| crystal | space group | system | theory | remark | result |
|---|---|---|---|---|---|
| rock-salt CaTe | Fm-3m | -3% biaxial strain in the (111) plane | TPSS | - | strain energy 13.44 meV per atom; half-trace of the in-plane stress tensor (compression negative) -2.205 GPa |
| AuIn2 | Fm-3m | biaxial ε∥ = +1%, (111) plane | RPBE | doubtful | strain energy 1.391 meV per atom |
| MgZn2O3 | I-4m2 | biaxial ε∥ = +1%, (100) plane | PBEsol | - | strain energy 1.481 meV per atom; half-trace of the in-plane stress tensor (compression negative) 2.175 GPa |
| antiperovskite potassium auride oxide | - | biaxial ε∥ = -1.5%, (001) plane | r2SCAN | - | strain energy 2.619 meV per atom; half-trace of the in-plane stress tensor (compression negative) -0.892 GPa |
| aluminum | - | biaxial ε∥ = -0.5%, (110) plane | PBEsol | doubtful: the k-mesh, or the interpolation on it, may be too coarse | strain energy 0.048 meV per atom; half-trace of the in-plane stress tensor (compression negative) -0.368 GPa |
| rock-salt calcium sulfide | Fm-3m | biaxial ε∥ = +1.6%, (111) plane | PET-OMat-S (machine-learned potential) | - | strain energy 3.929 meV per atom; half-trace of the in-plane stress tensor (compression negative) 1.645 GPa |
| B3 zinc oxide | - | [110] axis strained by +2.4%, remaining dimensions unchanged | PET-MAD-S 1.6 (machine-learned potential) | - | strain energy 4.486 meV per atom; uniaxial stress (tension positive) 5.105 GPa |
| BeZnSeTe | R3m | biaxial ε∥ = -3%, (0001) plane | PET-MAD-S 1.6 (machine-learned potential) | - | strain energy 17.51 meV per atom; half-trace of the in-plane stress tensor (compression negative) -4.359 GPa |
| zinc-blende boron phosphide | - | uniaxially strained by -1% along [111] | LDA | - | strain energy 1.536 meV per atom; uniaxial stress (tension positive) -4.376 GPa |
| B2 PdCu | Pm-3m | +1.5% biaxial strain in the (110) plane | PET-OMAD-S (machine-learned potential) | - | strain energy 5.082 meV per atom; half-trace of the in-plane stress tensor (compression negative) 4.022 GPa |
| altaite (lead telluride) | - | biaxially strained by +1.5% in the (001) plane, cell otherwise fixed | GFN1-xTB (tight binding) | - | strain energy 12.48 meV per atom; half-trace of the in-plane stress tensor (compression negative) 4.227 GPa |
| half-Heusler LiZnAs | F-43m | -3% biaxial strain in the (001) plane | PBEsol | - | strain energy 12.64 meV per atom; half-trace of the in-plane stress tensor (compression negative) -4.062 GPa |
| hcp silver | - | biaxial ε∥ = +1%, (0001) plane | GFN1-xTB (tight binding) | - | strain energy 1.409 meV per atom; half-trace of the in-plane stress tensor (compression negative) 1.231 GPa |
| ScAuGe | P6_3mc | biaxial ε∥ = -4.5%, (0001) plane | AM05 | - | strain energy 69.69 meV per atom; half-trace of the in-plane stress tensor (compression negative) -14.12 GPa |
| InAlP2 | P-4m2 | +1.6% uniaxial strain along [110] | PBE | - | strain energy 1.259 meV per atom; uniaxial stress (tension positive) 1.160 GPa |
| AlBP2 | P3m1 | uniaxially strained by -3% along [1-100] | r2SCAN | - | strain energy 9.159 meV per atom; uniaxial stress (tension positive) -6.144 GPa |
| 2H-silicon carbide | - | [0001] axis strained by +2.4%, remaining dimensions unchanged | LDA | - | strain energy 10.10 meV per atom; uniaxial stress (tension positive) 13.13 GPa |
| zinc-blende aluminum phosphide | - | biaxially strained by +3% in the (001) plane, cell otherwise fixed | PET-OMAD-S (machine-learned potential) | - | strain energy 19.95 meV per atom; half-trace of the in-plane stress tensor (compression negative) 4.918 GPa |
| rock-salt zirconium nitride | - | biaxial ε∥ = -0.75%, (001) plane | PET-OMat-S (machine-learned potential) | - | strain energy 2.304 meV per atom; half-trace of the in-plane stress tensor (compression negative) -4.199 GPa |
| iridium | - | biaxial ε∥ = +1.5%, (001) plane | PET-OMat-S (machine-learned potential) | - | strain energy 11.85 meV per atom; half-trace of the in-plane stress tensor (compression negative) 8.538 GPa |
| hexagonal zinc sulfide | - | biaxial ε∥ = -1%, (0001) plane | CHGNet 0.3.0 (machine-learned potential) | - | strain energy 1.534 meV per atom; half-trace of the in-plane stress tensor (compression negative) -1.179 GPa |
| zinc-blende beryllium selenide | F-43m | uniaxially strained by +2.4% along [110] | GFN1-xTB (tight binding) | - | strain energy 5.022 meV per atom; uniaxial stress (tension positive) 3.875 GPa |
| hcp Mg | P63/mmc | +3% biaxial strain in the (0001) plane | PBE | doubtful | strain energy 9.490 meV per atom |
| indium phosphide | - | biaxial ε∥ = -0.75%, (001) plane | GFN1-xTB (tight binding) | - | strain energy 0.728 meV per atom; half-trace of the in-plane stress tensor (compression negative) -0.586 GPa |